Computed values

Task: estimate the BLYP result for Ba₂Cl₆LiRb (space group No. 123) (at 3 GPa).
Answer: calculated direct band gap 3.831 eV

Task: estimate the DFT-PBEsol result for N₂ScY (space group No. 123).
Answer: softest optical mode frequency at q = 0 (negative if unstable) -145.0 cm^-1

Q: What does PET-MAD-S 1.6 (machine-learned potential) give for BaMg₄Sb₄Sr (space group No. 164) (remark: without LO-TO splitting)?
A: The highest optical phonon frequency at Γ is 260 cm^-1.

Q: What does rigid-ion Morse (force field) give for SrCu2O2 (space group I41/amd) (+2% biaxial strain in the (110) plane) (remark: doubtful: it relaxed to a cell whose proportions differ from the given one's by over 8%)?
A: The strain energy is 4.227 meV atom⁻¹ and the ⟨σ_∥⟩ (tension positive) is 2.430 GPa.